{"formula": "CaGa2", "sg": "P63/mmc", "case": "(11-20) surface, 4.5 Å film", "xc": "PBE", "remark": "doubtful", "electronic density of states near the Fermi level (within about 0.2 eV) [states/eV per atom]": 0.563}